Q: What does r2SCAN+D3(BJ)-ATM give for the tetragonal Pd5Ag4Zn (110) surface in P4/mmm (8.0 Å film) (remark: doubtful)?
A: The density of states within about 0.2 eV of the Fermi level is 0.361 states/eV per atom.

Task: estimate the SOGGA result for the orthorhombic Cs2Pt3Te4 (110) surface in Fmmm (6.0 Å film).
Answer: work function 3.18 eV

Q: What does r2SCAN+rVV10 give for the rhombohedral Sn2AsTe (11-20) surface in R3m (8.2 Å film)?
A: The density of states within about 0.2 eV of the Fermi level is 0.174 states/eV per atom.

Q: What does HISS give for N substituting for P (site 1 of 2) in Ga6P5As in P31m (1 in 15)?
A: The computed widest gap near the Fermi level is 1.790 eV and the computed gap between filled and empty levels is 1.790 eV.

Task: estimate the PET-OMAD-S (machine-learned potential) result for In4Ga3BSb8 in P3m1.
Answer: elastic constant C44 18.88 GPa, highest zone-centre vibration of the computed cell 469.3 cm⁻¹, energy of mixing from InBSb2 and InGaSb2 in the P3m1 structure -0.417 meV/atom, Poisson's ratio (Hill average) 0.303, Vickers hardness (empirical estimate) 3.218 GPa and longitudinal speed of sound in a polycrystal 3.621 km/s

Q: What does r²SCAN give for Ge substituting for Li in LiNbO2 in P63/mmc (1 in 8)?
A: The substitution energy is 7.31 eV.

Q: What does GGA-PBEsol give for the monoclinic CaMg5Se6 (010) surface in C2/m (5.9 Å film)?
A: The surface energy is 1.00 J/m².

Task: estimate the GGA-PBEsol result for the monoclinic FeCoPt2 (010) surface in Cm (4.0 Å film).
Answer: net moment 1.51 μB per atom

Task: estimate the GGA-PBEsol result for the monoclinic Co2PtNi3Al6 (100) surface in P2/m (18.3 Å film).
Answer: density of states within about 0.2 eV of the Fermi level 0.488 states/eV per atom, spin polarisation near the Fermi level 0.89 % and largest spin moment on one atom 0.529 μB

Task: estimate the MACE-MPA-0 (machine-learned potential) result for the V_{In} (q = 0) defect in trigonal Zr3Co2In3 in P31m (24-atom cell, from the pure elements).
Answer: defect formation energy 1.95 eV

Task: estimate the optB86b-vdW result for the orthorhombic Cd2HgS2Te (100) surface in Imm2 (12.9 Å film).
Answer: computed band gap 0.98 eV

Q: What does GGA-PBEsol give for the Mo_{Cu} defect in orthorhombic SrCuO2 (1 in 8) (remark: doubtful)?
A: The net spin moment of the cell is 0.050 μB.

Q: What does HSE give for the (110) surface of PdNiSb in F-43m (8.3 Å film)?
A: The density of states within about 0.2 eV of the Fermi level is 0.525 states/eV per atom.

Q: What does HSE give for the monoclinic Fe2Ir5Ni2 (110) surface in C2/m (10.6 Å film) (remark: not the ground state)?
A: The computed band gap is 0.00 eV.

Task: estimate the rVV10 result for the O_{i} (q = 0) defect in tetragonal Hf2CrIn in P4/mmm (32-atom cell).
Answer: density of states within about 0.4 eV of the Fermi level 0.704 states/eV per atom

Q: What does GGA-PBEsol give for the Rb_{Ba} defect in cubic Ba2ZrFeO6 in Fm-3m (1 in 6)?
A: The lattice constant a is 7.966 Å, the mean distance from the doped site to its 12 nearest neighbours is 2.845 Å and the change in volume per atom is -0.538 %.

Task: estimate the r2SCAN+D3(BJ) result for a sheet of ScCl in R-3m (2 layers).
Answer: cleavage energy 0.27 J/m²

Task: estimate the OFR2 result for tetragonal Be12W in I4/mmm.
Answer: density of states within about 0.4 eV of the Fermi level 0.148 states/eV per atom

Task: estimate the LDA result for the V_{S} (q = 0) defect (site 4 of 6) in rhombohedral Cd7S6Se in R3m (42-atom cell, from the pure elements) (remark: doubtful: it includes the strain energy of another functional's geometry).
Answer: defect formation energy 3.59 eV

Task: estimate the HSE03 result for the tetragonal Zr4TiIn3 (100) surface in I4/mmm (10.8 Å film).
Answer: computed band gap 0.00 eV

Q: What does HSE12s give for NbRu2Al in Fm-3m?
A: The density of states within about 0.4 eV of the Fermi level is 0.024 states/eV per atom.

Q: What does r²SCAN give for Pb5SnS4Se2 in P-3m1?
A: The volume is 27.2 Å³ per atom.

Q: What does TPSS give for the monoclinic ordered Si0.5Ge0.5 (100) surface in C2 (12.3 Å film, hydrogen-capped)?
A: The ionization potential is 4.78 eV.

Task: estimate the r²SCAN result for Zr6RhSn in Pm-3.
Answer: density of states within about 0.4 eV of the Fermi level 1.086 states/eV per atom